First-principles data

crystal & space group & case & theory & cubic anharmonic force as a percentage of the harmonic force at classical thermal displacements & percentage contribution of four-phonon processes to the scattering of heat-carrying phonons & percentage of lattice thermal conductivity from wave-like tunnelling \\
\hline
CoMnNd2O6 & P21/c & temperature: 600 K & r2SCAN+U & 21 & 7 & 19 \\
CdCsNdTe3 & Cmcm & temperature: 300 K & r2SCAN+rVV10 & 23 & 13 & 8 \\
Ge3NiP4 & I-42m & temperature: 300 K & r2SCAN & 16 & 7 & 0.00 \\
BLa3O3S3 & P-1 & temperature: 300 K & r2SCAN & 14 & 10 & 9 \\
51R-SiC & R3m & at 600 K & r2SCAN & 14 & 4 & 2 \\
BaCaSb2Zn & Cmc21 & temperature: 300 K & r2SCAN+rVV10 & 20 & 10 & 6 \\
Janus SSeSn & - & temperature: 600 K & r2SCAN+rVV10 & 23 & 9 & 2 \\
Cr2Ti & Fd-3m & temperature: 600 K & r2SCAN & 10 & 14 & 1 \\
Ca2Cu2HfS5 & C2/m & temperature: 300 K & r2SCAN & 22 & 12 & 14 \\
P6Sn2Sr5 & Pbam & temperature: 300 K & r2SCAN+rVV10 & 19 & 6 & 5 \\
Tm2Ge2O7 & P41212 & at 300 K & r2SCAN & 14 & 8 & 10 \\
N2S2SeY4 & C2/m & temperature: 600 K & r2SCAN & 21 & 16 & 6 \\
4H-SnSe2 & P63mc & at 300 K & r2SCAN+rVV10 & 17 & 6 & 1 \\
Cu2HgSe2SiTe2 & C2 & temperature: 300 K & r2SCAN+rVV10 & 23 & 23 & 6 \\
Fe2O5Sr3 & Immm & temperature: 300 K & r2SCAN+U & 15 & 7 & 9 \\
CaLaNiFeO6 & Pc & at 300 K & r2SCAN+U & 17 & 7 & 18 \\